Simulation summary

- a-SiO2 (4.1 OH/nm²), reaction BuSH → SBu* + H* (by S-H scission, opening one of the surface's Si-O bonds; BuSH = butanethiol), 10 Pa gas pressure, 1.45 nm² cell: transition-state theory on HSE06-D3(BJ)//r2SCAN+rVV10 (remark: r2SCAN+rVV10 missed its lab check on sticking probabilities; a lower path may exist; one patch of a glass that a learned potential made; the slab has a lower form; with estimated vibrations) log10(k/s⁻¹) from the adsorbed state at 250 °C -3.2